At the DFT (PBEsol) level, hexagonal TaRuCo (No. 194) (at 3 GPa) shows a lowest zone-centre optic mode frequency (negative when imaginary) of 91.21 1/cm.